Calculated properties

BaSrRu2O6 (P4/mmm)
functional: SevenNet-0 (machine-learned potential)
E_f: -1.8 eV/atom

La2Co2AlAs (P4mm)
functional: PBE
E_f: -0.6 eV/atom

HfZr3O8 (P-4m2)
functional: RPBE
remark: doubtful: it includes the strain energy of another functional's geometry
E_f: -3.2 eV/atom

SbGa3PAs3 (Pm)
functional: PBE+D3(BJ)
remark: doubtful: it includes the strain energy of another functional's geometry
E_f: -0.1 eV/atom

Zn4SeTe3 (I-42m)
functional: PBE+D3
remark: doubtful: it includes the strain energy of another functional's geometry
E_f: -0.5 eV/atom

TaPtAl2 (I4/mmm)
functional: WC
E_f: -0.3 eV/atom

ScTaMnCo (P4mm)
functional: PBE
E_f: -0.2 eV/atom

ZrTi3Si4 (Pmmm)
functional: PBEsol
E_f: -0.6 eV/atom

CaMgCuS3 (P-62m)
functional: r2SCAN
remark: doubtful: it includes the strain energy of another functional's geometry
E_f: -1.2 eV/atom

CsMn2P2 (I4/mmm)
functional: PBEsol
E_f: -0.5 eV/atom

WMoSe3Te (P3m1)
functional: MACE-MPA-0 (machine-learned potential)
remark: doubtful: it includes the strain energy of another functional's geometry
E_f: -0.5 eV/atom

NbMo (Pm-3m)
functional: PBE
E_f: -0.1 eV/atom

Fe2Pd3Ag3 (P4mm)
functional: SevenNet-l3i5 (machine-learned potential)
E_f: 0.1 eV/atom

PbNi3Hf4O12 (Pm)
functional: PBE+U
E_f: -2.8 eV/atom

BiSb (F-43m)
functional: rSCAN
E_f: 0.3 eV/atom

ZrNbGe4 (F222)
functional: r2SCAN
E_f: -0.4 eV/atom